crystal & space group & theory & result \\
\hline
La4Zr4Bi3Pb & I4mm & PET-MAD-S 1.6 (machine-learned potential) & Hill shear modulus 25.73 GPa; Hill-averaged Young's modulus 67.37 GPa; max. Γ phonon freq. (computed cell) 176.8 1/cm; ΔH$_{mix}$ relative to LaZrBi (P4/nmm) and LaZrPb (P4/nmm) -1.368 meV per atom; Hill-averaged Poisson ratio 0.309; polycrystalline longitudinal elastic wave velocity v$_{l}$ 3.357 km/s \\
AsGaIn$_{2}$PSb & P1, #1 & HSE06 & calculated energy gap 0.48 eV \\